When orthorhombic C3 Pb1 Si2 (space group Imm2) is calculated with PBE, the heat of formation is 0.4 eV per atom. We ran PET-OMat-S (machine-learned potential) on the (010) facet of orthorhombic ordered W0.4Mo0.6 (space group Fmmm) (8.9 Å film) and found that its surface energy is 2.9 J m-2. When the (010) facet of orthorhombic ordered Ga0.2Al0.8As (space group Imm2) (10.1 Å film) is calculated with rSCAN, the theoretical minimum vertical band gap is 1.698 eV. We ran revPBE on the (11-20) facet of rhombohedral ordered PbS0.5Se0.5 (space group R-3m) (8.5 Å film) and found that its CBM depth below vacuum is 3.3 eV. We ran PET-OMat-S (machine-learned potential) on the (11-20) facet of rhombohedral ordered Hg0.8Zn0.2Se0.2Te0.8 (space group R3m) (9.0 Å film) and found that its surface energy is 0.1 J m-2. We ran LDA on the (001) facet of monoclinic hafnium oxide (5.2 Å film) and found that its IP is 7.5 eV. We ran HSE06@PBE on Au2O3 (space group Fdd2) and found that its theoretical widest gap in the density of states around E_F is 2.421 eV and its theoretical gap between the highest occupied and lowest unoccupied levels is 2.421 eV. We ran PBE on TiSi2-type titanium digermanide and found that its heat of formation is -0.4 eV per atom.